DFT results

MgSbS2Br (C2/m) by TASK -> hole effective mass (harmonic mean over directions) 2.103 m₀